compound & symmetry & functional & remark & bulk modulus [GPa] & experimental value \\
\hline
tetragonal Pt4Pb intermetallic & I4/m & PET-MAD-S 1.6 (machine-learned potential) & - & 170 & - \\
tetragonal Ti4IrCu intermetallic & P4/mmm & PET-OMat-S (machine-learned potential) & - & 142 & - \\
monoclinic barium silver iodide (BaAgI3) & C2/m & PET-OMat-S (machine-learned potential) & - & 17 & - \\
tetragonal calcium silver platinum germanide (CaAgPtGe2) & I-4m2 & PBEsol & - & 94 & - \\
orthorhombic V5Cu intermetallic & Cmmm & PBEsol & - & 192 & - \\
orthorhombic Rh2PtCuAl4 intermetallic & C222 & PBEsol & - & 185 & - \\
Ir3PtGe4 & P4/mmm & PBEsol & - & 208 & - \\
tetragonal S3Se2TeZn6 & P-4m2 & PBEsol & - & 68 & - \\
rhombohedral CaPSY & R3m & PET-OMat-S (machine-learned potential) & - & 66 & - \\
tetragonal NbTa4 intermetallic & I4/mmm & PBEsol & - & 203 & - \\
ScPd2Ga & P4/mmm & PET-OMAD-S (machine-learned potential) & - & 125 & - \\
Ca2CdSnN & P4/mmm & MACE-MPA-0 (machine-learned potential) & - & 54 & - \\
InGa2AlSb4 & I-42m & SevenNet-0 (machine-learned potential) & - & 41 & - \\
YGeBi & Cmcm & SevenNet-l3i5 (machine-learned potential) & - & 60 & - \\
TaMo2 & Cmcm & PBEsol & - & 258 & - \\
tetragonal strontium copper oxide (SrCu2O2) & I4_1/amd & PET-OMAD-S (machine-learned potential) & - & 77 & - \\
tetragonal As4Ga5Sb & I-4 & PET-OMat-S (machine-learned potential) & - & 55 & - \\
cubic LiHfIrSn intermetallic & F-43m & AM05 & - & 159 & - \\
orthorhombic magnesium tin sulfide (MgSnS3) & Pnma & PET-OMAD-S (machine-learned potential) & - & 69 & - \\
rhombohedral yttrium scandium indium nitride (YScIn2N4) & R-3m & PBEsol & - & 183 & - \\
K3AuS2 & R-3c & PET-OMAD-S (machine-learned potential) & - & 21 & - \\
SiC & Pnnm & r²SCAN & - & 210 & SiC (β (cubic), F-43m): bulk modulus = 224 GPa \\
orthorhombic BaSr3Pt4Ni4 intermetallic & Pmm2 & PBEsol & - & 110 & - \\
rhombohedral magnesium cadmium zinc sulfide (MgCdZn3S5) & R3m & PBEsol & - & 69 & - \\
monoclinic indium tungsten nitride (InWN3) & P2_1/m & r²SCAN & doubtful: the cell may not be fully relaxed & 88 & - \\
trigonal Pd2Sn3 intermetallic & P-3m1 & HSE06 & - & 89 & - \\
AlNbO4 & Cmmm & PBEsol & - & 221 & - \\
tetragonal BaLa4O10SrZn2 & I422 & SevenNet-l3i5 (machine-learned potential) & - & 103 & - \\
cubic VCr3 intermetallic & Fm-3m & r²SCAN & - & 264 & - \\
rhombohedral Br6GePbTl2 & R3 & PBEsol & - & 23 & - \\
cubic lithium palladium hydride (LiPd2H) & Fd-3m & optB88-vdW & - & 73 & - \\
monoclinic indium gallium selenide (InGaSe2) & Cc & PBEsol & - & 27 & - \\